| crystal | symmetry | functional | density [g/cm³] | energy above competing phases [meV/atom] | cohesive energy [eV/atom] | states at Fermi level [per eV per atom] |
|---|---|---|---|---|---|---|
| Fe$_8$Ga | C2/m | r2SCAN | 8.00 | 0 | 4.52 | 0.42 |
| Zr$_2$OsPd$_2$Tl$_2$ | I4/mmm | r2SCAN | 11.78 | 111 | 4.97 | 0.67 |